DFT-r2SCAN run on AgInZrF8 (space group C2/c), (001) surface finished: surface energy per unit area = 0.46 J/m2